Calculated properties

compound & symmetry & case & method & calculated highest occupied to lowest unoccupied eigenvalue gap [eV] \\
\hline
MgAg2MnO4 & P2/m & neutral point defect Ag(Mn), 32 atoms/cell & TASK & 0.000 \\